Simulation summary

| Formula | Symmetry | Functional | Calculated direct gap E_g^dir [eV] |
|---|---|---|---|
| CaLaO(BO₃) | No. 146 | HSE06 | 5.61 |